the study of a defect (r2SCAN+rVV10, against HSE06's band edges) gives a bromine interstitial in AgIn2AsS2 [I-4m2] a defect formation energy for a midgap Fermi level, minimized over the allowed atomic chemical potentials of 2.34 eV and a formation energy of the interstitial with the Fermi level at midgap, referenced to the pure element of 1.24 eV.
the study of a defect (r2SCAN, against HSE06's band edges) gives a sodium interstitial in Ca3SbBO3 [P6_3/mmc] a defect formation energy for a midgap Fermi level, minimized over the allowed atomic chemical potentials of 1.35 eV and a mid-gap formation enthalpy ΔH_f of the Na interstitial (Δμ_Na = 0 relative to the element) of 0.98 eV.
the study of a defect (r2SCAN, against HSE06's band edges) gives a gallium interstitial in ordered Mg0.25Cd0.75O [P-43m] a defect formation energy for a midgap Fermi level, minimized over the allowed atomic chemical potentials of -0.76 eV and a formation energy of the interstitial with the Fermi level at midgap, referenced to the pure element of -2.39 eV.
the study of a defect (r2SCAN+rVV10, against HSE06's band edges, with one trapped carrier's self-interaction removed) gives Ti on V's site in β-V2O5 [P21/m] a defect formation energy for a midgap Fermi level, minimized over the allowed atomic chemical potentials of 1.41 eV.
the study of a defect (r2SCAN+rVV10, against HSE06's band edges) gives a hydrogen interstitial in K2AuSb [Cmcm] a defect formation energy for a midgap Fermi level, minimized over the allowed atomic chemical potentials of 1.48 eV.
the study of a defect (r2SCAN+rVV10, against HSE06's band edges) predicts that a sodium interstitial in Cu2ZnGeTe3S [Cm] has a defect formation energy for a midgap Fermi level, minimized over the allowed atomic chemical potentials of 1.29 eV and a formation energy of the interstitial with the Fermi level at midgap, referenced to the pure element of -0.46 eV.
the study of a defect (r2SCAN+rVV10, against HSE06's band edges) predicts that a nitrogen interstitial in AgHg2AlSe4 [I-42m] has a defect formation energy for a midgap Fermi level, minimized over the allowed atomic chemical potentials of 3.49 eV and a formation energy of the interstitial with the Fermi level at midgap, referenced to the pure element of 2.46 eV.
the study of a defect (r2SCAN+rVV10, against HSE06's band edges) gives a hydrogen interstitial in AgCu3In4Te8 [P1] a defect formation energy for a midgap Fermi level, minimized over the allowed atomic chemical potentials of 1.90 eV.
the study of a defect (r2SCAN+rVV10, against HSE06's band edges, with one trapped carrier's self-interaction removed) gives a sodium-for-cadmium substitution in ordered Mg0.25Cd0.75S [P-43m] a defect formation energy for a midgap Fermi level, minimized over the allowed atomic chemical potentials of 0.71 eV.
the study of a defect (r2SCAN, against HSE06's band edges) gives a platinum-for-silicon substitution in 2H-SiC a defect formation energy for a midgap Fermi level, minimized over the allowed atomic chemical potentials of 5.75 eV.
the study of a defect (r2SCAN, against HSE06's band edges) gives a cobalt interstitial in ordered Sn0.5Ge0.5O2 [Cmmm] a defect formation energy for a midgap Fermi level, minimized over the allowed atomic chemical potentials of 0.34 eV and a formation energy of the interstitial with the Fermi level at midgap, referenced to the pure element of 0.34 eV.
the study of a defect (r2SCAN, against HSE06's band edges) predicts that Sb on Si's site in TiSiO4 [F-43m] has a defect formation energy for a midgap Fermi level, minimized over the allowed atomic chemical potentials of 1.71 eV.
the study of a defect (r2SCAN+rVV10, against HSE06's band edges) gives an aluminum-for-carbon substitution in C2S2F4 [Pbca] a defect formation energy for a midgap Fermi level, minimized over the allowed atomic chemical potentials of 2.59 eV and a defect formation energy at mid-gap on the lowest-energy site under the most favorable growth conditions of 2.59 eV.
the study of a defect (r2SCAN+rVV10, against HSE06's band edges) predicts that a sodium-for-zinc substitution in Cd2Zn2TeSe3 [C2] has a defect formation energy for a midgap Fermi level, minimized over the allowed atomic chemical potentials of 0.79 eV and a defect formation energy at mid-gap on the lowest-energy site under the most favorable growth conditions of 0.79 eV.
the study of a defect (r2SCAN+rVV10, against HSE06's band edges) gives interstitial gallium in Ga2BiP [I-42d] a defect formation energy for a midgap Fermi level, minimized over the allowed atomic chemical potentials of 1.88 eV and a formation energy of the interstitial with the Fermi level at midgap, referenced to the pure element of 1.88 eV.
the study of a defect (r2SCAN, against HSE06's band edges) predicts that a nickel interstitial in chalcopyrite CdGeAs2 has a defect formation energy for a midgap Fermi level, minimized over the allowed atomic chemical potentials of 1.68 eV and a formation energy of the interstitial with the Fermi level at midgap, referenced to the pure element of 1.21 eV.
the study of a defect (r2SCAN, against HSE06's band edges) gives a hydrogen interstitial in Cs2LiNbO4 [Cmc2_1] a defect formation energy for a midgap Fermi level, minimized over the allowed atomic chemical potentials of 0.93 eV.
the study of a defect (r2SCAN+rVV10, against HSE06's band edges) predicts that an iron interstitial in CdGaSbTe [R3m] has a defect formation energy for a midgap Fermi level, minimized over the allowed atomic chemical potentials of 1.92 eV and a formation energy of the interstitial with the Fermi level at midgap, referenced to the pure element of 1.87 eV.
the study of a defect (r2SCAN+rVV10, against HSE06's band edges) gives a sodium-for-cadmium substitution in CdBe4Te5 [I-4m2] a defect formation energy for a midgap Fermi level, minimized over the allowed atomic chemical potentials of -0.06 eV and a defect formation energy at mid-gap on the lowest-energy site under the most favorable growth conditions of -0.06 eV.
the study of a defect (r2SCAN, against HSE06's band edges) predicts that a carbon interstitial in Cu2CdGeSeS3 [Cm] has a defect formation energy for a midgap Fermi level, minimized over the allowed atomic chemical potentials of 3.94 eV and a formation energy of the interstitial with the Fermi level at midgap, referenced to the pure element of 3.94 eV.
the study of a defect (r2SCAN+rVV10, against HSE06's band edges, with one trapped carrier's self-interaction removed) predicts that Al on Ni's site in O1-NiO2 [P-3m1] has a defect formation energy for a midgap Fermi level, minimized over the allowed atomic chemical potentials of 1.30 eV.
the study of a defect (r2SCAN+rVV10, against HSE06's band edges) gives a hydrogen interstitial in CsK2Au3Sb2 [R-3m] a defect formation energy for a midgap Fermi level, minimized over the allowed atomic chemical potentials of 1.51 eV.
the study of a defect (r2SCAN+rVV10, against HSE06's band edges, with one trapped carrier's self-interaction removed) gives an antimony-for-tellurium substitution in Mg2Cd3TeS4 [I-4m2] a defect formation energy for a midgap Fermi level, minimized over the allowed atomic chemical potentials of 0.67 eV and a defect formation energy at mid-gap on the lowest-energy site under the most favorable growth conditions of 0.67 eV.
the study of a defect (r2SCAN, against HSE06's band edges) predicts that a titanium-for-bismuth substitution in Bi2Mg4O9 [P-3c1] has a defect formation energy for a midgap Fermi level, minimized over the allowed atomic chemical potentials of 1.51 eV.